Ca2AgPtIn4 (space group Amm2)
functional: PET-OMat-S (machine-learned potential)
isotropic shear modulus μ (Hill approximation): 23.27 GPa
modulus of elasticity (Hill average): 61.21 GPa
frequency of the highest optical mode at Γ in the computed cell: 176.9 cm⁻¹
energy of mixing ΔE_mix (reference states: CaPtIn2 and CaAgIn2, both in space group Cmcm): 5.201 meV/atom
Hill-averaged Poisson ratio: 0.315
longitudinal wave speed cL in a polycrystal: 3.445 km s⁻¹

AlAu2Cu9 (space group P-3m1, No. 164)
functional: MACE-MPA-0 (machine-learned potential)
isotropic shear modulus μ (Hill approximation): 43.77 GPa
modulus of elasticity (Hill average): 118.3 GPa
frequency of the highest optical mode at Γ in the computed cell: 284.9 cm⁻¹
energy of mixing ΔE_mix (reference states: AuCu3 and AlCu3, both in space group Pm-3m): 12.18 meV/atom
Hill-averaged Poisson ratio: 0.352
longitudinal wave speed cL in a polycrystal: 4.297 km s⁻¹

BaAs2 (space group C2/c, No. 15)
functional: hybrid DFT (HSE06)
isotropic shear modulus μ (Hill approximation): 8.45 GPa
modulus of elasticity (Hill average): 23.87 GPa
Hill-averaged Poisson ratio: 0.412
longitudinal wave speed cL in a polycrystal: 3.193 km s⁻¹
transverse acoustic velocity vT in polycrystalline form: 1.233 km s⁻¹
Debye temperature derived from elastic moduli: 136.1 K

SrLaAg2Sb2 (space group P-3m1, No. 164)
functional: SevenNet-l3i5 (machine-learned potential)
isotropic shear modulus μ (Hill approximation): 17.83 GPa
modulus of elasticity (Hill average): 47.83 GPa
C11: 93.28 GPa
C12: 49.99 GPa
C13: 35.16 GPa
C33: 53.24 GPa

AgBiOSe (space group P4/nmm)
functional: SevenNet-l3i5+D3(BJ) (machine-learned potential)
isotropic shear modulus μ (Hill approximation): 25.99 GPa
modulus of elasticity (Hill average): 70.49 GPa
C11: 128.8 GPa
C12: 73.40 GPa
C13: 59.25 GPa
C33: 102.3 GPa

Rh5Sn (space group R32)
functional: MACE-MPA-0 (machine-learned potential)
isotropic shear modulus μ (Hill approximation): 76.51 GPa
modulus of elasticity (Hill average): 206.4 GPa
C11: 365.0 GPa
C12: 187.7 GPa
C13: 154.0 GPa
C33: 335.9 GPa

Al3Rh3NiPd2Zn3 (space group Imm2, No. 44)
functional: MACE-MPA-0 (machine-learned potential)
remark: doubtful: the cell is unstable against strain in DFT
isotropic shear modulus μ (Hill approximation): 59.15 GPa
modulus of elasticity (Hill average): 158.6 GPa
Hill-averaged Poisson ratio: 0.341
longitudinal wave speed cL in a polycrystal: 5.312 km s⁻¹
transverse acoustic velocity vT in polycrystalline form: 2.610 km s⁻¹
Debye temperature derived from elastic moduli: 365.0 K

ZrSiC2 (space group P6_3mc, No. 186)
functional: PET-OMAD-S (machine-learned potential)
isotropic shear modulus μ (Hill approximation): 53.48 GPa
modulus of elasticity (Hill average): 144.2 GPa
C11: 266.2 GPa
C12: 82.21 GPa
C13: 117.0 GPa
C33: 255.5 GPa

Mo4Al3 (space group P6/mmm, No. 191)
functional: PET-MAD-S 1.6 (machine-learned potential)
isotropic shear modulus μ (Hill approximation): 124.6 GPa
modulus of elasticity (Hill average): 305.2 GPa
C11: 368.6 GPa
C12: 94.88 GPa
C13: 72.57 GPa
C33: 449.0 GPa

Fe2Zn2OTe3 (space group C222, No. 21)
functional: PET-OMat-S (machine-learned potential)
isotropic shear modulus μ (Hill approximation): 11.49 GPa
modulus of elasticity (Hill average): 31.49 GPa
Hill-averaged Poisson ratio: 0.371
longitudinal wave speed cL in a polycrystal: 3.101 km s⁻¹
transverse acoustic velocity vT in polycrystalline form: 1.405 km s⁻¹
Debye temperature derived from elastic moduli: 166.1 K

InGa2BSb4 (space group R3m)
functional: MACE-MPA-0 (machine-learned potential)
isotropic shear modulus μ (Hill approximation): 21.04 GPa
modulus of elasticity (Hill average): 55.38 GPa
C11: 77.62 GPa
C12: 31.98 GPa
C13: 33.31 GPa
C33: 102.3 GPa

Sn5S4Se (space group I4/mmm, No. 139)
functional: DFT-PBEsol
isotropic shear modulus μ (Hill approximation): 30.67 GPa
modulus of elasticity (Hill average): 78.67 GPa
C11: 99.97 GPa
C12: 67.01 GPa
C13: 14.45 GPa
C33: 151.2 GPa

NiRh3Si8 (space group Pm-3m, No. 221)
functional: PET-OMAD-S (machine-learned potential)
isotropic shear modulus μ (Hill approximation): 43.24 GPa
modulus of elasticity (Hill average): 119.1 GPa
frequency of the highest optical mode at Γ in the computed cell: 394.2 cm⁻¹
energy of mixing ΔE_mix (reference states: NiSi2 and RhSi2, both in space group Fm-3m): -22.97 meV/atom
Hill-averaged Poisson ratio: 0.377
longitudinal wave speed cL in a polycrystal: 6.195 km s⁻¹

Hf2ZrInC (space group P4/mmm, No. 123)
functional: PET-OMat-S (machine-learned potential)
isotropic shear modulus μ (Hill approximation): 67.92 GPa
modulus of elasticity (Hill average): 174.8 GPa
C11: 256.9 GPa
C12: 84.58 GPa
C13: 80.24 GPa
C33: 227.7 GPa

ZrPdGe (space group P6_3mc, No. 186)
functional: PET-MAD-S 1.6 (machine-learned potential)
isotropic shear modulus μ (Hill approximation): 55.28 GPa
modulus of elasticity (Hill average): 146.4 GPa
C11: 227.5 GPa
C12: 139.7 GPa
C13: 93.08 GPa
C33: 171.3 GPa

Ti4AlO2S (space group P-6m2, No. 187)
functional: MACE-MPA-0 (machine-learned potential)
remark: doubtful: it relaxed to a cell whose proportions differ from the given one's by over 8%
isotropic shear modulus μ (Hill approximation): 67.84 GPa
modulus of elasticity (Hill average): 177.6 GPa
C11: 216.1 GPa
C12: 101.7 GPa
C13: 131.2 GPa
C33: 246.4 GPa

SrPtSb2 (space group Cmmm, No. 65)
functional: PET-OMAD-S (machine-learned potential)
isotropic shear modulus μ (Hill approximation): 23.13 GPa
modulus of elasticity (Hill average): 61.22 GPa
Hill-averaged Poisson ratio: 0.323
longitudinal wave speed cL in a polycrystal: 3.297 km s⁻¹
transverse acoustic velocity vT in polycrystalline form: 1.685 km s⁻¹
Debye temperature derived from elastic moduli: 187.8 K

MgPtCuGa (space group F-43m, No. 216)
functional: PET-OMAD-S (machine-learned potential)
isotropic shear modulus μ (Hill approximation): 20.49 GPa
modulus of elasticity (Hill average): 58.31 GPa
C11: 126.9 GPa
C12: 125.5 GPa
C44: 64.95 GPa
Hill-averaged Poisson ratio: 0.423

AgInAu2Sn2 (space group R3m, No. 160)
functional: MACE-MPA-0 (machine-learned potential)
isotropic shear modulus μ (Hill approximation): 11.19 GPa
modulus of elasticity (Hill average): 31.59 GPa
C11: 75.13 GPa
C12: 53.16 GPa
C13: 49.44 GPa
C33: 77.89 GPa

CsZnAs (space group P4/nmm)
functional: PET-OMAD-S (machine-learned potential)
isotropic shear modulus μ (Hill approximation): 19.99 GPa
modulus of elasticity (Hill average): 47.64 GPa
C11: 55.68 GPa
C12: 13.95 GPa
C13: 16.51 GPa
C33: 32.57 GPa

Ni2PtCo (space group P4/mmm, No. 123)
functional: EAM (force field)
isotropic shear modulus μ (Hill approximation): 63.50 GPa
modulus of elasticity (Hill average): 172.6 GPa
C11: 251.5 GPa
C12: 183.3 GPa
C13: 180.4 GPa
C33: 244.2 GPa

MgCdZn2Se4 (space group P3m1, No. 156)
functional: PET-OMat-S+D3(BJ) (machine-learned potential)
isotropic shear modulus μ (Hill approximation): 19.22 GPa
modulus of elasticity (Hill average): 51.59 GPa
C11: 79.94 GPa
C12: 44.20 GPa
C13: 35.75 GPa
C33: 99.95 GPa

ZrTi3Sb2P2 (space group P3m1, No. 156)
functional: PET-OMat-S (machine-learned potential)
isotropic shear modulus μ (Hill approximation): 64.23 GPa
modulus of elasticity (Hill average): 162.0 GPa
C11: 171.7 GPa
C12: 64.75 GPa
C13: 93.51 GPa
C33: 176.7 GPa

La3As2S (space group P-3m1, No. 164)
functional: MACE-MPA-0 (machine-learned potential)
isotropic shear modulus μ (Hill approximation): 40.70 GPa
modulus of elasticity (Hill average): 101.9 GPa
C11: 121.8 GPa
C12: 39.24 GPa
C13: 48.28 GPa
C33: 102.1 GPa

platinum diarsenide (space group C2/c, No. 15)
functional: PET-OMAD-S (machine-learned potential)
isotropic shear modulus μ (Hill approximation): 47.61 GPa
modulus of elasticity (Hill average): 122.7 GPa
Hill-averaged Poisson ratio: 0.288
longitudinal wave speed cL in a polycrystal: 4.087 km s⁻¹
transverse acoustic velocity vT in polycrystalline form: 2.229 km s⁻¹
Debye temperature derived from elastic moduli: 273.0 K
measured: PtAs2 (Pa-3): Debye temperature 325 K (approximate)

MoCu2 (space group P6/mmm, No. 191)
functional: MACE-MPA-0 (machine-learned potential)
isotropic shear modulus μ (Hill approximation): 77.21 GPa
modulus of elasticity (Hill average): 206.5 GPa
C11: 322.1 GPa
C12: 126.3 GPa
C13: 158.7 GPa
C33: 385.8 GPa

YTiPt (space group P4/nmm, No. 129)
functional: PET-OMat-S (machine-learned potential)
isotropic shear modulus μ (Hill approximation): 30.12 GPa
modulus of elasticity (Hill average): 81.96 GPa
C11: 137.7 GPa
C12: 63.99 GPa
C13: 81.74 GPa
C33: 158.3 GPa

Ni3InSn2 (space group R32, No. 155)
functional: SevenNet-l3i5 (machine-learned potential)
isotropic shear modulus μ (Hill approximation): 23.79 GPa
modulus of elasticity (Hill average): 66.60 GPa
frequency of the highest optical mode at Γ in the computed cell: 241.6 cm⁻¹
energy of mixing ΔE_mix (reference states: NiSn and NiIn, both in space group P63/mmc): -3.703 meV/atom
Hill-averaged Poisson ratio: 0.400

ScRhCu2 (space group P4/mmm, No. 123)
functional: PET-MAD-S 1.6 (machine-learned potential)
isotropic shear modulus μ (Hill approximation): 69.40 GPa
modulus of elasticity (Hill average): 179.2 GPa
C11: 215.9 GPa
C12: 121.2 GPa
C13: 100.7 GPa
C33: 209.2 GPa

tungsten diarsenide (space group P6_3/mmc, No. 194)
functional: AM05
isotropic shear modulus μ (Hill approximation): 52.26 GPa
modulus of elasticity (Hill average): 136.8 GPa
C11: 153.2 GPa
C12: 77.26 GPa
C13: 92.27 GPa
C33: 301.5 GPa

RbK2I3 (space group P-3m1)
functional: PET-OMat-S (machine-learned potential)
isotropic shear modulus μ (Hill approximation): 5.17 GPa
modulus of elasticity (Hill average): 13.21 GPa
C11: 16.23 GPa
C12: 5.49 GPa
C13: 7.64 GPa
C33: 14.57 GPa

LiCdSb (space group P63mc)
functional: DFT-PBEsol
isotropic shear modulus μ (Hill approximation): 16.31 GPa
modulus of elasticity (Hill average): 43.31 GPa
C11: 70.67 GPa
C12: 45.06 GPa
C13: 19.36 GPa
C33: 71.48 GPa